First-principles data

Ti10Al3Sb3 (P-62m) was studied in r2SCAN, where its occupation n_3d per Ti atom equals 3.0, its occupied Ti 3d band center relative to the Fermi level equals -1.39 eV, its occupation n_3p per Al atom equals 2.6, its occupied Al 3p band center relative to the Fermi level equals -2.25 eV, its occupation n_5s per Sb atom equals 1.5 and its occupied Sb 5s band center relative to the Fermi level equals -10.59 eV.

Within r2SCAN+U+rVV10, Ag2CuPuCl8 (P-1, no. 2) is found to have an occupation n_4d per Ag atom of 9.8, a band center ε_4d − E_VBM of occupied Ag states of -2.02 eV, an occupation n_3d per Cu atom of 9.4, a band center ε_3d − E_VBM of occupied Cu states of -3.54 eV, an occupation n_6d per Pu atom of 2.1 and an occupation n_5f per Pu atom of 4.9.

Within r2SCAN, Ta2O2(SO4)3 (Pna2_1, no. 33) is found to have an occupation n_5d per Ta atom of 2.5, a band center ε_5d − E_VBM of occupied Ta states of -3.38 eV, an occupation n_3p per S atom of 1.2, a band center ε_3p − E_VBM of occupied S states of -6.45 eV, an occupation n_2p per O atom of 4.8 and a band center ε_2p − E_VBM of occupied O states of -2.84 eV.

Within r2SCAN, Sc3CSe (P2_1/m, no. 11) is found to have an occupation n_3d per Sc atom of 1.8, an occupied Sc 3d band center relative to the Fermi level of -2.26 eV, an occupation n_2p per C atom of 3.5, an occupied C 2p band center relative to the Fermi level of -2.59 eV, an occupation n_4p per Se atom of 4.8 and an occupied Se 4p band center relative to the Fermi level of -4.74 eV.

Within r2SCAN+U, CsPuHCl6 (P1) is found to have an occupation n_5p per Cs atom of 6.0, a band center ε_5p − E_VBM of occupied Cs states of -5.96 eV, an occupation n_6d per Pu atom of 2.2, an occupation n_5f per Pu atom of 4.8, a band center ε_5f − E_VBM of occupied Pu states of -1.47 eV and an occupation n_1s per H atom of 0.5.

X1-Er2SiO5 was studied in r2SCAN, where its occupation n_5d per Er atom equals 1.2, its band center ε_5d − E_VBM of occupied Er states equals -2.72 eV, its occupation n_3p per Si atom equals 0.9, its band center ε_3p − E_VBM of occupied Si states equals -3.95 eV, its occupation n_2p per O atom equals 5.0 and its band center ε_2p − E_VBM of occupied O states equals -2.22 eV.

TaNb2Mo3 (P4/mmm, no. 123) was studied in r2SCAN, where its occupation n_5d per Ta atom equals 3.9, its occupied Ta 5d band center relative to the Fermi level equals -2.11 eV, its occupation n_4d per Nb atom equals 4.2, its occupied Nb 4d band center relative to the Fermi level equals -2.07 eV, its occupation n_4d per Mo atom equals 5.3 and its occupied Mo 4d band center relative to the Fermi level equals -1.99 eV.

Within r2SCAN, CuZnSb (F-43m) is found to have an occupation n_3d per Cu atom of 9.8, an occupied Cu 3d band center relative to the Fermi level of -3.85 eV, an occupation n_3d per Zn atom of 10, an occupied Zn 3d band center relative to the Fermi level of -7.78 eV, an occupation n_5s per Sb atom of 1.8 and an occupied Sb 5s band center relative to the Fermi level of -9.87 eV.

ordered Sn0.75Ge0.25O2 (Immm, no. 71) was studied in r2SCAN, where its occupation n_5s per Sn atom equals 0.6, its band center ε_5s − E_VBM of occupied Sn states equals -6.85 eV, its occupation n_5p per Sn atom equals 0.9, its band center ε_5p − E_VBM of occupied Sn states equals -4.11 eV, its occupation n_4s per Ge atom equals 0.6 and its band center ε_4s − E_VBM of occupied Ge states equals -7.92 eV.

Within r2SCAN, ZrAs8O18 (C2/c, no. 15) is found to have an occupation n_2p per O atom of 4.9 and a band center ε_2p − E_VBM of occupied O states of -3.02 eV.

Within r2SCAN, ZrCoIrAl (F-43m) is found to have an occupation n_4d per Zr atom of 3.1, an occupied Zr 4d band center relative to the Fermi level of -3.11 eV, an occupation n_3d per Co atom of 7.8, an occupied Co 3d band center relative to the Fermi level of -2.16 eV, an occupation n_5d per Ir atom of 8.0 and an occupied Ir 5d band center relative to the Fermi level of -3.33 eV.

LiPbNpO5 (C2/c, no. 15) was studied in r2SCAN, where its occupation n_5f per Np atom equals 3.5, its band center ε_5f − E_VBM of occupied Np states equals -1.98 eV, its occupation n_2p per O atom equals 4.6 and its band center ε_2p − E_VBM of occupied O states equals -2.15 eV.

Within r2SCAN+rVV10, YSn2Te4 (Cmcm) is found to have an occupation n_4d per Y atom of 1.9, an occupation n_5s per Sn atom of 1.8, an occupied Sn 5s band center relative to the Fermi level of -6.33 eV, an occupation n_5p per Sn atom of 2.0, an occupation n_5s per Te atom of 1.8 and an occupied Te 5s band center relative to the Fermi level of -11.17 eV.

Within r2SCAN, Ba2RhTaO6 (P6_3/mmc, no. 194) is found to have an occupation n_5p per Ba atom of 5.9, a band center ε_5p − E_VBM of occupied Ba states of -12.06 eV, an occupation n_4d per Rh atom of 7.3, a band center ε_4d − E_VBM of occupied Rh states of -2.56 eV, an occupation n_5d per Ta atom of 2.4 and a band center ε_5d − E_VBM of occupied Ta states of -5.18 eV.

Within r2SCAN+rVV10, NiFeTe2 (P-4m2, no. 115) is found to have an occupation n_5p per Te atom of 4.4 and an occupied Te 5p band center relative to the Fermi level of -3.39 eV.

Within r2SCAN, AgAl2 (P3m1) is found to have an occupation n_4d per Ag atom of 9.7, an occupied Ag 4d band center relative to the Fermi level of -5.75 eV, an occupation n_3p per Al atom of 2.2 and an occupied Al 3p band center relative to the Fermi level of -4.35 eV.